First-principles data

Task: estimate the HSE06 result for Cs2 Se4 Te1 in #12.
Answer: computed minimum direct energy gap 1.88 eV and bandgap calculated with spin–orbit coupling (SOC) 1.63 eV

Q: What does r2SCAN give for Mg1 O5 Sn2 in #15?
A: The formation enthalpy is -2.1 eV atom⁻¹.

Task: estimate the r2SCAN result for PtVO4 in Cmmm.
Answer: volumetric mass density 8.30 g/cm^3, energy relative to competing phases 43 meV atom⁻¹ and cohesive energy of the solid 5.27 eV atom⁻¹

Q: What does r2SCAN give for Al1 Ge3 Ni4 in #8?
A: The computed band gap is 0.0 eV.

Q: What does r2SCAN give for Cr1 Cs2 F6 in #139?
A: The computed minimum direct energy gap is 0.87 eV.

Q: What does r2SCAN give for Cu1 Mn1 O6 Te1 in #102?
A: The formation enthalpy is -1.3 eV atom⁻¹.

Task: estimate the HSE06 result for Cs2Ti4O9 in C2/m.
Answer: V/N 15 A^3/atom

Q: What does r2SCAN give for B2 Fe1 Mn2 in #127?
A: The bulk modulus is 222 GPa.

Task: estimate the HSE06 result for Mn1 S2 Sc2 Se2 in #74.
Answer: computed minimum direct energy gap 2.00 eV

Q: What does HSE06+D3 give for BaYAgTe3 in Cmcm?
A: The computed band gap is 1.2 eV.

Q: What does HSE06 give for Ga2 Si1 Te1 in #115?
A: The computed band gap is 0.9 eV.

Q: What does r2SCAN give for Al1 Se1 Si1 in #166?
A: The computed band gap is 1.6 eV.